Q: What does rev-vdW-DF2 give for MoO(OH)Br2* + H* → MoOBr2* + H2O* on Si-terminated Mo3Si(110) (remark: this method missed its lab check)?
A: The barrier height from the separately adsorbed reactants is 1.58 eV.

Q: What does LDA on r²SCAN+rVV10 geometries give for a zero-bias MIM junction of FE Hf0.5Zr0.5O2(001) (Pca2_1) with Mo(110) on both sides (8 cation planes thick, ordered alloy, bcc Mo strained to fit the film, abrupt single-domain model, polarization counted from cubic fluorite, with 1 O removed for each outermost cation at its top interface) (remark: not checked against measurements)?
A: The shift in the average of the top and bottom electron barriers on switching the polarization from down to up is -0.43 eV and the energy difference between polarization states (up minus down) is 0.20 J/m^2.

Q: What does LC-ωPBE-D3(BJ)/SMD//B3LYP-D4 give for HF-mediated Ge–O bond scission in the GeO2 model cluster Ge(OH)3-OGe(OH)3 in water (3 extra explicit H2O, [etchant] = 1 M, associative pathway) (remark: this method missed its lab check; the change with temperature is unreliable)?
A: The log10(k_Eyring/s⁻¹) per bond at 80 °C with 1 mol/L etchant is 5.8.

Task: estimate the HSE06 + transition-state theory with r²SCAN prefactors result for H interstitial in low-density amorphous InGaZnO4 (4.75 g/cm³) (N = 168 atoms, sample 5) (remark: a learned potential made the glass; the activation energy is too high, to judge by measurements).
Answer: log10 diffusion coefficient (cm²/s) of the defect with charge +1 at T = 100 °C -21.6, log10 diffusion coefficient (cm²/s) of the defect with charge +1 at T = 200 °C -17.3, log10 diffusion coefficient (cm²/s) of the defect with charge +1 at T = 300 °C -14.5 and log10 diffusion coefficient (cm²/s) of the defect with charge +1 at T = 400 °C -12.5